First-principles data

compound, case, functional, remark, initial-state O 1s binding-energy shift (relative to its element's mean in the defect-free film) [eV], initial-state O 1s binding-energy shift (relative to the same atom without the defect) [eV]
InGaZnO₄ in a low-density amorphous state at 5.53 g/cm³, "O atom (bonded to 1 In and 3 Zn; 2.60 Å from the defect) at interstitial H (charge +1; as a hydroxyl; nearest metals Zn at 2.3 Å, Ga at 2.4 Å, Zn at 2.8 Å, Zn at 2.9 Å and Zn at 3.1 Å)", DFT (r2SCAN), "not checked against measurements; a learned potential made the glass; without the cell's charged background, about 0.2 eV higher per unit of positive charge; with the core hole its sign may differ", -0.16, 0.24
amorphous In-Ga-Zn oxide (In:Ga:Zn = 1:3:6), "O atom (bonded to 1 In and 3 Zn; 3.98 Å from the defect) at interstitial H (charge -1; as a hydroxyl; nearest metals Zn at 2.4 Å, Ga at 2.4 Å, Zn at 2.6 Å, Ga at 2.9 Å and Zn at 3.2 Å)", DFT (r2SCAN), "not checked against measurements; a learned potential made the glass; it may ionize in a larger cell; metals trap two of the electrons, and in HSE06 such forms are almost never as stable as charge +1; without the cell's charged background, about 0.2 eV higher per unit of positive charge; with the core hole its sign may differ", -0.23, -0.42